Relaxed structures from a DFT study of these cases:
- an O vacancy near the interface of amorphous HfO2 on amorphous In3GaZn2O8
- an O vacancy with added N near the interface of amorphous HfO2 on amorphous In3GaZn2O8

They can include metastable forms and reference structures, such as a clean host or a free molecule. Learned potentials proposed many of the starting structures, and made any amorphous part.

A periodic cell (Ga10Hf40In30O160Zn20), relaxed in r2SCAN:
260
Lattice="11 0 0 0 11 0 0 0 26.6804" pbc="T T T"
O 4.423 5.701 0.319
In 1.782 9.236 0.283
O 5.12 10.966 0.494
Ga 0.879 4.056 0.731
O 3.538 8.235 0.714
In 9.666 1.809 0.943
O 10.54 5.354 0.876
Zn 5.104 1.837 1.077
O 0.494 7.726 1.111
O 7.038 5.284 1.422
Zn 6.966 7.385 1.42
O 7.473 9.634 1.468
O 8.919 7.328 1.554
In 9.675 9.375 1.802
O 0.615 2.587 1.888
O 0.762 10.162 1.915
O 1.995 5.024 1.961
In 4.884 9.503 1.974
In 1.889 0.927 2.083
In 3.71 6.474 2.087
Zn 7.28 0.367 2.328
In 8.931 5.254 2.308
O 3.61 2.126 2.413
Ga 0.805 6.429 2.415
O 9.297 0.388 2.474
O 6.464 2.245 2.467
Zn 5.97 4.102 2.483
O 9.183 3.187 2.718
O 5.432 7.598 2.724
O 3.172 10.382 2.993
Zn 3.063 3.765 3.291
O 2.191 7.286 3.337
O 4.622 5.012 3.477
O 5.827 10.678 3.55
O 10.577 5.862 3.652
Zn 4.315 0.863 3.843
In 1.604 9.199 3.784
Zn 7.809 2.416 3.893
O 10.341 9.067 3.897
In -0.001 3.399 3.954
O 0.774 1.278 4.243
O 7.962 5.639 4.194
In 10.035 0.112 4.534
In 5.807 6.633 4.616
In 9.306 7.368 4.66
O 1.867 3.875 4.79
O 7.347 8.11 4.845
O 8.067 0.675 4.887
In 6.675 9.93 5.346
O 3.648 1.401 5.513
O 7.056 3.112 5.564
O 9.799 3.676 5.648
Ga 8.101 4.67 5.81
O 3.932 6.978 5.79
O 1.877 9.21 5.862
In 2.6 5.356 6.072
In 1.638 1.368 6.213
O 6.375 5.55 6.266
O 4.819 9.738 6.494
O 10.745 0.153 6.572
Zn 5.465 3.608 6.622
O 9.958 7.956 6.551
Ga 3.412 8.516 6.649
In 7.651 1.457 6.825
Ga 4.353 0.489 6.976
Zn 0.302 9.278 7.008
O 3.754 4.118 7.231
O 7.486 10.406 7.228
O 0.96 5.69 7.29
O 5.658 1.648 7.533
O 8.821 5.281 7.514
In 10.657 4.068 7.602
O 2.735 0.385 7.822
Ga 9.184 7.069 7.909
O 0.845 2.364 7.978
Zn 6.338 6.199 8.048
O 8.99 2.316 8.1
O 6.281 4.187 8.497
O 2.91 8.213 8.478
In 10.337 0.731 8.61
O 7.567 7.595 8.607
Zn 1.384 6.761 8.861
In 6.868 9.552 9.012
O 0.396 9.802 8.995
In 4.336 4.448 9.24
O 10.419 7.164 9.341
In 8.082 3.791 9.354
Zn 5.513 1.589 9.535
Zn 1.981 2.308 9.532
In 2.594 10.121 9.467
O 5.067 10.678 9.604
O 10.079 4.347 9.841
O 2.692 5.533 9.765
O 5.349 6.394 9.764
O 8.79 10.245 9.769
O 3.904 2.564 9.967
Ga 10.138 8.927 10.199
O 7.072 2.294 10.5
In 3.714 7.399 10.521
O 10.225 1.39 10.607
O 2.142 0.691 10.733
Ga 9.728 5.963 10.832
O 6.323 8.934 11.013
O 7.904 5.158 11.129
O 1.608 7.296 11.078
In 8.314 0.762 11.262
O 1.455 3.164 11.323
In 6.846 6.961 11.301
O 8.969 7.678 11.297
O 3.376 9.296 11.369
Ga 5.037 10.194 11.532
Zn 0.579 0.356 11.748
In 1.925 5.163 11.707
In 10.467 3.111 11.941
O 10.817 9.559 11.883
In 3.387 2.032 12.039
Zn 7.138 3.536 12.185
O 3.745 4.128 12.227
O 10.79 5.355 12.244
O 5.32 0.947 12.278
O 4.958 6.798 12.494
O 8.562 2.384 12.727
In 1.355 8.331 12.834
O 7.889 10.578 12.923
In 9.05 8.821 13.11
O 10.942 1.353 13.25
Ga 4.716 5.154 13.307
O 2.096 6.306 13.617
O 5.084 9.808 13.552
O 2.606 0.935 13.656
O 6.286 4.263 13.703
O 7.491 7.545 13.731
O 10.605 7.704 13.945
Zn 5.64 8.013 13.914
Hf 6.261 0.356 14.178
O 10.308 3.828 14.211
Zn 9.264 1.346 14.28
O 0.781 3.692 14.416
Hf 0.1 5.779 14.354
Zn 3.371 10.314 14.38
O 2.328 8.686 14.685
Hf 1.067 1.452 14.962
O 5.24 1.929 15.082
O 4.212 5.225 15.099
O 7.971 0.411 15.334
Zn 7.937 6.704 15.383
Hf 3.076 6.895 15.442
O 0.471 10.609 15.441
Hf 5.824 3.887 15.727
O 9.547 5.698 15.663
O 4.867 7.902 15.685
O 10.286 1.99 15.915
O 1.326 6.004 16.051
O 5.68 10.649 16.06
O 2.438 2.366 16.22
O 7.592 2.88 16.272
O 3.021 10.767 16.319
Hf 9.442 3.773 16.422
O 6.734 5.52 16.411
Hf 4.353 1.199 16.819
Hf 1.411 9.614 16.795
O 7.683 7.957 16.947
Hf 5.826 8.904 17.168
Hf 7.905 0.955 17.264
O 4.685 3.371 17.318
O 2.585 7.803 17.391
O 10.813 8.178 17.442
O 0.18 4.117 17.593
O 9.521 10.684 17.694
Hf 2.063 3.287 17.91
Hf 0.861 6.501 17.952
O 8.719 4.683 18.113
O 6.02 1.268 18.22
O 9.218 2.097 18.343
Hf 7.129 5.977 18.337
Hf 9.04 8.789 18.319
O 7.245 10.018 18.446
O 5.386 7.383 18.466
O 4.53 9.888 18.517
O 1.301 10.62 18.535
O 3.395 1.847 18.668
O 2.281 5.117 18.82
O 0.908 2.11 19.101
Hf 10.497 0.545 19.276
O 6.049 4.757 19.331
Hf 5.278 2.959 19.426
Hf 3.731 8.127 19.445
Hf 10.093 3.671 19.451
O 8.396 7.179 19.467
O 10.739 5.831 19.575
O 1.558 7.638 19.749
O 10.055 9.437 19.996
Hf 5.968 10.701 19.996
Hf 2.541 0.636 20.095
O 6.864 2.36 20.476
O 4.564 1.007 20.696
O 9.865 1.937 20.747
O 8.716 4.501 20.678
O 3.692 6.556 20.728
O 2.76 9.673 20.744
Hf 1.598 5.7 20.764
O 5.144 9.033 20.904
O 0.671 0.152 21.029
O 4.348 3.666 21.137
O 0.534 3.95 21.066
Hf 9.34 6.329 21.161
Hf 0.742 9.047 21.211
O 7.412 10.616 21.328
O 2.345 1.896 21.704
O 0.172 6.94 21.907
Hf 7.549 3.416 21.962
Hf 0.362 2.099 22.124
O 8.073 7.596 22.076
Hf 4.492 5.455 22.26
O 6.496 5.152 22.377
Hf 4.202 2.116 22.646
O 2.332 5.588 22.613
Hf 3.965 9.104 22.608
Hf 8.268 9.51 22.65
O 2.022 8.533 22.824
O 10.285 9.362 22.791
O 4.246 0.005 23.097
O 8.944 5.353 23.056
O 6.246 2.316 23.216
O 8.956 2.591 23.264
O 4.886 7.342 23.276
O 4.109 4.005 23.632
O 0.659 0.64 23.734
O 0.499 3.221 23.821
Hf 7.33 6.564 23.807
Hf 1.413 6.858 23.877
O 7.345 8.629 24.248
O 8.679 10.908 24.218
O 3.263 1.802 24.542
Hf 9.783 4.183 24.544
Hf 7.576 1.679 24.672
Hf 10.554 10.217 24.705
O 3.817 9.165 24.839
O 6.186 0.161 24.901
O 10.995 5.876 24.91
O 5.82 5.754 24.979
O 2.868 6.284 25.078
O 0.643 8.475 25.243
Hf 4.176 0.091 25.259
Hf 1.235 1.848 25.294
O 8.088 3.494 25.468
O 8.475 6.235 25.47
Hf 3.917 4.275 25.603
Hf 4.563 7.351 25.594
Hf 7.334 9.875 26.077
O 10.895 0.522 26.206
O 10.646 3.081 26.177
O 9.34 9.127 26.203
O 5.346 3.089 26.32
O 2.219 3.483 26.272
Zn 6.8 4.643 26.313
Hf 10.09 7.091 26.359
O 2.439 0.28 26.492
O 6.122 8.25 26.529
O 7.991 0.933 26.605
